DFT results

Task: estimate the DD-r²SCAN result for $\mathrm{Ru_{In}}$ in bixbyite In$_{2}$O$_{3}$ [Ia-3, #206] (In sublattice position coordinated by 6 O atoms, mean separation 2.18 Å, total spin magnetization 2 μB (charge state +1), 1 μB (charge state 0)) (remark: such values missed their lab check).
Answer: Franck–Condon energy E$_{FC}$ in final charge state +1, from the ground-state geometry of initial charge state 0 0.77 eV, dimensionless Huang–Rhys coupling constant S for the defect relaxing in charge state +1 from its charge 0 geometry 14, ħω_eff, charge state q = +1, along the +1/0 configuration coordinate 50 meV, Franck–Condon energy E$_{FC}$ in final charge state 0, from the ground-state geometry of initial charge state +1 0.78 eV, dimensionless Huang–Rhys coupling constant S for the defect relaxing in charge state 0 from its charge +1 geometry 15 and ħω_eff, charge state q = 0, along the +1/0 configuration coordinate 48 meV

Q: What does r²SCAN give for $\mathrm{Li_{Al}}$ in α-Al$_{2}$O$_{3}$ [R-3c, #167] (M$_{tot}$ = 1 μ_B at q = +1, M$_{tot}$ = 0 μ_B at q = 0) (remark: the spin is unsure; from an extrapolated curve; such values missed their lab check)?
A: The Franck–Condon energy E$_{FC}$ in final charge state +1, from the ground-state geometry of initial charge state 0 is 0.80 eV and the dimensionless Huang–Rhys coupling constant S for the defect relaxing in charge state +1 from its charge 0 geometry is 12.

Q: What does HSE06 give for Cu on B's site in BN [F-43m] (net spin 3 μB at charge +1 and 2 μB at charge 0) (remark: such values missed their lab check)?
A: The Franck–Condon energy E$_{FC}$ in final charge state +1, from the ground-state geometry of initial charge state 0 is 0.38 eV, the dimensionless Huang–Rhys coupling constant S for the defect relaxing in charge state +1 from its charge 0 geometry is 5.0, the ħω_eff, charge state q = +1, along the +1/0 configuration coordinate is 57 meV, the Franck–Condon energy E$_{FC}$ in final charge state 0, from the ground-state geometry of initial charge state +1 is 0.38 eV, the dimensionless Huang–Rhys coupling constant S for the defect relaxing in charge state 0 from its charge +1 geometry is 4.9 and the ħω_eff, charge state q = 0, along the +1/0 configuration coordinate is 58 meV.

Task: estimate the HSE06 result for $\mathrm{Al_{Y}}$ in cubic Y$_{2}$O$_{3}$ (Y sublattice position coordinated by 6 O atoms, mean separation 2.28 Å, total spin magnetization 1 μB (charge state +1), 0 μB (charge state 0)) (remark: such values missed their lab check).
Answer: Franck–Condon energy E$_{FC}$ in final charge state +1, from the ground-state geometry of initial charge state 0 1.00 eV, dimensionless Huang–Rhys coupling constant S for the defect relaxing in charge state +1 from its charge 0 geometry 25, ħω_eff, charge state q = +1, along the +1/0 configuration coordinate 33 meV, Franck–Condon energy E$_{FC}$ in final charge state 0, from the ground-state geometry of initial charge state +1 1.27 eV, dimensionless Huang–Rhys coupling constant S for the defect relaxing in charge state 0 from its charge +1 geometry 30 and ħω_eff, charge state q = 0, along the +1/0 configuration coordinate 37 meV

Q: What does r²SCAN give for the $\mathrm{Mg_{Si}}$–$\mathrm{V_{O}}$ complex in quartz (SiO$_{2}$) [P3$_{2}$21, #154] (total magnetic moment 0 μB for q = +2 and 1 μB for q = +1, metastable configuration at q = +1) (remark: it has rearranged away from the named sites; an unsure charge correction; from an extrapolated curve; such values missed their lab check)?
A: The Franck–Condon energy E$_{FC}$ in final charge state +2, from the ground-state geometry of initial charge state +1 is 2.35 eV.

Q: What does HSE06 give for $\mathrm{O_{Si}}$ in Si (M$_{tot}$ = 1 μ_B at q = +1, M$_{tot}$ = 0 μ_B at q = 0) (remark: it has rearranged away from the named sites; a lower electronic state was found; such values missed their lab check)?
A: The Franck–Condon energy E$_{FC}$ in final charge state 0, from the ground-state geometry of initial charge state +1 is 0.35 eV.

Task: estimate the r²SCAN with HSE06 band edges + a polaron self-interaction correction result for B on Ga's site in beta-Ga2O3 [C2/m] (on the 4i site with 4 O neighbours at a mean 1.85 Å).
Answer: relaxation energy for electron capture in charge state +1 1.14 eV, lower-bound Huang-Rhys factor for capture of an electron by the defect with charge +1 18.2, classical energy barrier to non-radiative electron capture by the defect in charge state +1 0.80 eV and full width at half maximum of the emission band at 300 K for electron capture at charge +1 0.69 eV

Q: What does DD-r²SCAN give for $\mathrm{Ga_{Zr}}$ in monoclinic ZrO$_{2}$ [P2$_{1}$/c, #14] (M$_{tot}$ = 3 μ_B at q = +2, M$_{tot}$ = 2 μ_B at q = +1) (remark: the same atoms are lower as another defect; from an extrapolated curve; such values missed their lab check)?
A: The Franck–Condon energy E$_{FC}$ in final charge state +2, from the ground-state geometry of initial charge state +1 is 1.13 eV and the dimensionless Huang–Rhys coupling constant S for the defect relaxing in charge state +2 from its charge +1 geometry is 28.